Calculated properties

In3Al5N8 (Cm) by PET-OMat-S (machine-learned potential) → formation energy referenced to the P63mc phases of InN and AlN 55.41 meV atom⁻¹
InAlN2 (Cm) by PBE+D3 (remark: doubtful: it includes the strain energy of another functional's geometry) → formation energy referenced to the P63mc phases of InN and AlN 27.31 meV atom⁻¹